KMnBi in P4/nmm / r2SCAN+rVV10 / dNN(Mn–Bi) 2.87 angstrom / dNN(K–Bi) 3.55 angstrom
Ba2Ga6O11 in Pnnm, no. 58 / r2SCAN meta-GGA / dNN(Ga–O) 1.82 angstrom / dNN(Ba–O) 2.63 angstrom
Rb3MoN3 in Cmcm, no. 63 / r2SCAN meta-GGA / dNN(Mo–N) 1.81 angstrom / dNN(Rb–N) 2.93 angstrom
Nb2N in Pnnm / r2SCAN meta-GGA / dNN(Nb–N) 2.16 angstrom
Tl2USe2S2 in Immm, no. 71 / r2SCAN+rVV10 / dNN(U–S) 2.60 angstrom / dNN(U–Se) 2.63 angstrom / dNN(Tl–Se) 3.05 angstrom
C2H5N9Te in P21/c / r2SCAN+rVV10 / dNN(C–H) 1.09 angstrom / N–N nearest-neighbor distance 1.13 angstrom / dNN(N–Te) 2.09 angstrom
MnCr2NbO8 in Cmmm, no. 65 / r2SCAN+U / dNN(Mn–O) 1.91 angstrom / dNN(Cr–O) 1.92 angstrom / dNN(Nb–O) 1.97 angstrom
Fe5CuAl6 in Cmmm, no. 65 / r2SCAN meta-GGA / dNN(Fe–Al) 2.58 angstrom / dNN(Cu–Al) 2.59 angstrom